Calculated properties

Crystal; Symmetry; Functional; Mean electron mass [m_e]
CdCl6Cs2Li2; C2/m, No. 12; r2SCAN+rVV10; 0.52
Ca4N5Np; I4/m, No. 87; DFT (r2SCAN); 27.00
AlCe3S7Zn; P63, No. 173; DFT (r2SCAN); 32.00
O8Ra2SrV2; R3m, No. 160; DFT (r2SCAN); 3.00
CdSe4Zn3; P-43m, No. 215; DFT (r2SCAN); 0.13
K3La2S6Sc; C2/m, No. 12; r2SCAN+rVV10; 0.78
MnO4V; Cmcm, No. 63; r2SCAN+U; 2.70
C28H18Br4CoF2N2O2; C2; r2SCAN+rVV10; 26.00
BaGeHgS4; Ama2, No. 40; r2SCAN+rVV10; 0.58
Y3WO7; C2221; r2SCAN+U; 1.20
AuLaSTe; Pbcm, No. 57; r2SCAN+rVV10; 0.58
CdNb2O9Ra3; P-3m1, No. 164; DFT (r2SCAN); 1.80
CoLi3Mn2O6; C2, No. 5; r2SCAN+U; 10.00
GeKLi3O4; P-1, No. 2; DFT (r2SCAN); 0.54
Ag2K2S4Ti; C222, No. 21; r2SCAN+rVV10; 0.98
F5LaSn; C2/c, No. 15; DFT (r2SCAN); 1.70
O12SeY6; R-3, No. 148; DFT (r2SCAN); 1.10
cubic sodium tantalum oxide; -; DFT (r2SCAN); 0.46
Ca2MnS3; Pnma, No. 62; DFT (r2SCAN); 0.79
Fe3O6Rb5; I-42d, No. 122; r2SCAN+U; 0.81
Ag2BaTe2; P-3m1, No. 164; r2SCAN+rVV10; 0.16
BiBrSbSe; R-3m, No. 166; r2SCAN+rVV10; 0.26
Cl6CsU; R-3m, No. 166; r2SCAN+U; 7.40
PaPtRbS3; Cmcm, No. 63; r2SCAN+rVV10; 11.00